Computed values

Task: estimate the one-shot HSE06 on r2SCAN+rVV10 orbitals and geometries result for a vacuum-separated HfO2 (010) slab containing 6 cation planes and constructed from the non-centrosymmetric orthorhombic structure (space group Pca2_1) (polarization along c, NH3 adsorbed on both sides, 2 per side per 26 Å² surface cell) (remark: not checked against measurements; the lowest empty level may be a vacuum state; sensitive to the arrangement of H; the k-mesh can miss a band edge).
Answer: depth of the conduction band minimum below the vacuum level, averaged over both faces 0.62 eV and calculated electronic band gap (counting any surface states) 4.90 eV

Q: What does r2SCAN+rVV10 give for a vacuum-separated ZrO2 (101) slab containing 5 cation planes and constructed from the tetragonal structure (space group P42/nmc) (2 adsorbed H2O per face per 45 Å² surface unit cell, indices based on a 3.6 × 3.6 × 5.2 Å unit cell) (remark: not checked against measurements; sensitive to the arrangement of H; the k-mesh can miss a band edge)?
A: The electron affinity from the bulk CBM, averaged over both surfaces is 2.38 eV.

Task: estimate the r2SCAN+rVV10 result for a free-standing (001) film of 6 cation layers cut from antipolar orthorhombic (Pbca) Hf0.5Zr0.5O2 (indexed on a 10.0 × 5.2 × 5.1 Å cell, Hf and Zr in alternate planes, at -1.5% biaxial strain, bare) (remark: not checked against measurements; the k-mesh can miss a band edge).
Answer: electron affinity from the bulk CBM, averaged over both surfaces 3.07 eV